Calculated properties

Calculations on a neutral Va_Rh center in hexagonal Mg₂RhSi (space group P6₃/mmc, hexagonal) (periodic cell with 32 atoms) with r2SCAN-L yield an electronic density of states near the Fermi level (within about 0.4 eV) of 0.229 states/eV per atom.
Calculations on a Si_Al center (site 2 of 5) in tetragonal MgLa₂Al₇ (space group P4̄m2, tetragonal) (sublattice concentration 1/28) with WC yield an electronic density of states near the Fermi level (within about 0.4 eV) of 0.476 states/eV per atom.
Calculations on cubic RuCoGa₂ (space group Fm3̄m, cubic) with PBEsol+SOC yield a calculated band gap of 0.00 eV.
With r²SCAN, we obtain for the (11-20) surface of MgSc4C2S (space group P-6m2) (5.0 Å film) an electron work function of 3.12 eV.
With r²SCAN, we obtain for the (010) surface of Sr2PdGe2 (space group C2/m) (6.6 Å film) an electronic density of states near the Fermi level (within about 0.2 eV) of 0.563 states/eV per atom.
Calculations on TiMnSb (space group Pnma) with r²SCAN (remark: doubtful) yield an electronic density of states near the Fermi level (within about 0.4 eV) of 0.473 states/eV per atom, a spin polarisation near the Fermi level of -47.52 % and a maximum atom-resolved spin moment of 3.526 μ_B.
With GGA-PBEsol, we obtain for the (110) surface of Pt4NiAg (space group P4/mmm) (3.9 Å film) an electron work function of 5.56 eV.
With r²SCAN, we obtain for a neutral Na-on-Tl antisite (next to 4 K, 2 Na and 6 Tl) in K8Na3Tl13 (space group R-3m) (24-atom cell, from the pure elements) a formation energy E_f of 0.66 eV.